Calculated properties

r²SCAN gives hexagonal WZnN$_{2}$ in P6$_{3}$/mmc ((10$\bar{1}$0) plane strained biaxially by -2.25%, remaining dimensions unchanged) an E$_{strained}$ − E$_{unstrained}$ of 23.06 meV/atom and a half-trace of the in-plane stress tensor (compression negative) of -17.41 GPa.
Tersoff (force field) predicts that trigonal SiC in P3m1 ((11$\bar{2}$0) plane strained biaxially by +3%, remaining dimensions unchanged) has an E$_{strained}$ − E$_{unstrained}$ of 31.66 meV/atom and a half-trace of the in-plane stress tensor (compression negative) of 15.70 GPa.
SevenNet-l3i5 (machine-learned potential) predicts that A15 IrTi$_{3}$ ((001) plane strained biaxially by +3.6%, remaining dimensions unchanged) has an E$_{strained}$ − E$_{unstrained}$ of 43.01 meV/atom and a half-trace of the in-plane stress tensor (compression negative) of 10.82 GPa.
vdW-DF3-opt1 gives tetragonal Ga$_{2}$AgLiTe$_{4}$ in I$\bar{4}$ (uniaxially strained by +1.2% along [110]) an E$_{strained}$ − E$_{unstrained}$ of 0.461 meV/atom and a uniaxial tensile stress (negative in compression) of 0.457 GPa.
GFN1-xTB (tight binding) predicts that tetragonal ordered Ga$_{0.5}$Al$_{0.5}$P in P$\bar{4}$m2 ((110) plane strained biaxially by -2.4%, remaining dimensions unchanged) has an E$_{strained}$ − E$_{unstrained}$ of 12.05 meV/atom and a half-trace of the in-plane stress tensor (compression negative) of -3.960 GPa.
DFT-LDA predicts that tetragonal Au$_{2}$RhSc in P4/mmm (uniaxially strained by -3% along [110]) (remark: doubtful) has an E$_{strained}$ − E$_{unstrained}$ of 9.965 meV/atom.
r2SCAN+rVV10+SOC predicts that tetragonal SrCs$_{2}$F$_{4}$ in I4/mmm (+1% equibiaxial strain in (001)) has an E$_{strained}$ − E$_{unstrained}$ of 1.127 meV/atom and a half-trace of the in-plane stress tensor (compression negative) of 0.758 GPa.
MACE-MPA-0 (machine-learned potential) gives dhcp Pd in P6$_{3}$/mmc (uniaxially strained by -0.8% along [11$\bar{2}$0]) an E$_{strained}$ − E$_{unstrained}$ of 0.408 meV/atom and a uniaxial tensile stress (negative in compression) of -1.072 GPa.
PET-MAD-S 1.6 (machine-learned potential) predicts that cinnabar-type CdTe (-1.2% equibiaxial strain in (10$\bar{1}$0)) has an E$_{strained}$ − E$_{unstrained}$ of 1.943 meV/atom and a half-trace of the in-plane stress tensor (compression negative) of -0.843 GPa.
PET-MAD-S 1.6 (machine-learned potential) predicts that orthorhombic ordered Sr$_{0.25}$Ca$_{0.75}$Te$_{0.5}$S$_{0.5}$ in Cmmm (+0.75% equibiaxial strain in (001)) has an E$_{strained}$ − E$_{unstrained}$ of 1.002 meV/atom and a half-trace of the in-plane stress tensor (compression negative) of 0.703 GPa.
GGA-PBEsol gives CsTiO6I in P312 (-3% biaxial strain in the (0001) plane) an E$_{strained}$ − E$_{unstrained}$ of 20.52 meV/atom and a half-trace of the in-plane stress tensor (compression negative) of -6.476 GPa.
GFN1-xTB (tight binding) gives trigonal Al$_{5}$GaPAs$_{5}$ in P3m1 ((0001) plane strained biaxially by +2.4%, remaining dimensions unchanged) an E$_{strained}$ − E$_{unstrained}$ of 11.80 meV/atom and a half-trace of the in-plane stress tensor (compression negative) of 3.371 GPa.
PET-OMAD-S+D3(BJ) (machine-learned potential) predicts that tetragonal GaCu$_{2}$BS$_{4}$ in I$\bar{4}$ (ε = +4.5% along [100], all other strain components zero) has an E$_{strained}$ − E$_{unstrained}$ of 13.72 meV/atom and a uniaxial tensile stress (negative in compression) of 6.189 GPa.
MACE-MPA-0 (machine-learned potential) gives trigonal AlAgS$_{2}$ in P3m1 (strained +3.38% in shear between [0001] and [11$\bar{2}$0]) an E$_{strained}$ − E$_{unstrained}$ of 1.092 meV/atom and a shear stress component of 0.249 GPa.
DFT-LDA predicts that 3R-WS$_{2}$ (+4.5% equibiaxial strain in (0001)) has an E$_{strained}$ − E$_{unstrained}$ of 61.57 meV/atom and a half-trace of the in-plane stress tensor (compression negative) of 12.23 GPa.
PET-OMat-S (machine-learned potential) gives SnSiO4 in Cmmm (+2% uniaxial strain along [001], other dimensions held) an E$_{strained}$ − E$_{unstrained}$ of 5.356 meV/atom and a uniaxial tensile stress (negative in compression) of 8.323 GPa.